monoclinic Cd4BeO5 (P21/c, No. 14) by DFT-r2SCAN -> ΔH_f -1.57 eV atom⁻¹
rhombohedral Zn4NiO5 (R3m, No. 160) by r²SCAN+U -> ΔH_f -1.55 eV atom⁻¹